First-principles data

Calculations on O-site N with added H close to the a-HfO2/a-In3GaZn2O8 interface (distance from interface 1 into the amorphous In3GaZn2O8: 0.5 Å) with r2SCAN meta-GGA (remark: one site in one model; includes a wider rearrangement of the stack; the passivant doesn't stay bonded at the defect; not checked against measurements) yield an energy to release H to an interstitial site 6.3 Å into amorphous In3GaZn2O8, Fermi level at the VBM of amorphous In3GaZn2O8 of -0.42 eV.